DFT results

PBEsol predicts that Cu6ZrHf (R-3, No. 148) has a volume of 14 A^3/atom.
r2SCAN predicts that CoAuNa4O5 (Cmcm, No. 63) has a length of lattice vector a of 9.422 angstrom, a unit cell dimension b of 5.774 angstrom and a lattice parameter c of 10.45 angstrom.
r2SCAN predicts that a neutral vacant calcium site in AgCa2 (I4/mcm, No. 140) (24-atom supercell) has an average nearest-neighbor outward relaxation at the defect site of 0.014 angstrom and a max. displacement of host atoms of 0.295 angstrom.
AM05 gives the (110) surface of Sc3AuAl2 (P4/mmm) (9.6 Å film) a calculated band-gap energy of 0.0 eV.
r2SCAN gives AgLaCaTe3 (Cmcm, No. 63) a reciprocal of the direction-averaged inverse hole effective mass of 0.546 m0, a G_VRH of 12.68 GPa, a VRH Young's modulus of 34.12 GPa, a Voigt-Reuss-Hill Poisson ratio ν_VRH of 0.345, a polycrystalline longitudinal sound velocity of 3.045 km/s and a transverse acoustic velocity vT in polycrystalline form of 1.481 km/s.
PBEsol gives a neutral vacant nitrogen site (site 8 of 8) in AlGaIn6N8 (Pm, No. 6) (32-atom cell, μi = μi(pure element)) an E_form of 1.4 eV.
r2SCAN gives MoNiAs (P-62m) a formation enthalpy of -0.2 eV per atom.
PBEsol gives the (100) surface of Al5Ni4Ru (C2/m, No. 12) (5.9 Å slab) a surface formation energy of 2.2 J m-2.
PBEsol gives Mg3TiRh4 (R-3m) an electronic density of states near the Fermi level (within about 0.2 eV) of 0.411 states/eV per atom, a G_VRH of 71.76 GPa, a VRH Young's modulus of 185.6 GPa, an elastic stiffness constant C11 of 247.6 GPa, an elastic stiffness constant C12 of 105.8 GPa and an elastic stiffness constant C13 of 93.82 GPa.
LDA predicts that Cr23C6-type Fe23B6 (remark: doubtful: it includes the strain energy of another functional's geometry) has a formation enthalpy of -0.2 eV per atom.
PBEsol gives gold incorporated on the ruthenium sublattice in RuCrTa2 (Fm-3m, No. 225) (1 of 8 replaced) an electronic density of states near the Fermi level (within about 0.4 eV) of 0.511 states/eV per atom.
MACE-MPA-0 (machine-learned potential) predicts that Sn substituting for In (next to 3 Ag, 12 Cu and 1 In) in AgCu8In3 (P3m1) (1 in 9) has a ΔE_sub of 0.1 eV.
LDA predicts that NiFeCaSi2 (I-4m2, No. 119) has a calculated band-gap energy of 0.0 eV.
PET-MAD-S 1.6 (machine-learned potential) gives InAg6Ba2 (P-3m1, No. 164) a formation enthalpy of -0.2 eV per atom.
optB88-vdW predicts that In4Rh2Sc3 (P-6, No. 174) has an electronic density of states near the Fermi level (within about 0.4 eV) of 0.566 states/eV per atom.
LDA gives the (101) surface of silver tetrabromomercurate (Ag2HgBr4) (I-42m, No. 121) (5.4 Å slab) (remark: doubtful: it includes the strain energy of another functional's geometry) a surface formation energy of 0.2 J m-2.
LDA gives the (100) surface of ScCoH3 (Cmcm) (3.4 Å film) a largest local magnetic moment (spin contribution) of 0.804 μ_B.
r2SCAN+D3(BJ)-ATM gives cadmium incorporated on the zinc sublattice in ZnMg2Ba3 (P4/mmm, No. 123) (1 of 4 replaced) a ΔE_sub of -0.4 eV.
HSE06 gives germanium incorporated on the aluminum sublattice in AlIn2ScN4 (R3m, No. 160) (1 of 4 replaced) (remark: doubtful: it includes the strain energy of another functional's geometry) a ΔE_sub of 4.3 eV.
MACE-MPA-0 (machine-learned potential) gives a neutral La vacancy in LaAl3Si (I4mm) (25-atom cell, from the pure elements) an E_form of 2.8 eV.
HSE12 predicts that the (100) surface of SrO3 (Aea2, No. 41) (11.7 Å slab) has an ionisation energy of 5.5 eV.
r2SCAN gives PbSi2 (P3m1, No. 156) an electronic density of states near the Fermi level (within about 0.4 eV) of 0.124 states/eV per atom.
HSE06 predicts that the (001) surface of YbCsI3 (Pnma, No. 62) (12.5 Å slab) (remark: 4f levels left out) has an EA of 2.2 eV.
rVV10 gives Hf3Zr2S6Te4 (Cm) a volume of 27 A^3/atom.